First-principles data

Task: estimate the DFT (PBEsol) result for HfTi4C5 (I4/mmm).
Answer: incompressibility 259 GPa

Q: What does SevenNet-0 (machine-learned potential) give for Ag5Al7 (Cmmm)?
A: The incompressibility is 89 GPa.

Q: What does DFT (PBEsol) give for YTi6Sn4 (R-3m)?
A: The incompressibility is 109 GPa.

Task: estimate the PET-MAD-S 1.6 (machine-learned potential) result for Mg3RhAl3Si2 (P-62m).
Answer: incompressibility 84 GPa

Task: estimate the PET-OMat-S (machine-learned potential) result for Cd2HgSTe2 (I-4m2).
Answer: incompressibility 38 GPa

Task: estimate the PET-OMat-S (machine-learned potential) result for Hf2TiPt2NiAl3 (Amm2).
Answer: incompressibility 150 GPa

Task: estimate the HISS result for SrCaZnN2 (I4mm).
Answer: incompressibility 82 GPa

Q: What does HSE06 hybrid DFT give for MgCd3TeSe3 (R3m)?
A: The incompressibility is 47 GPa.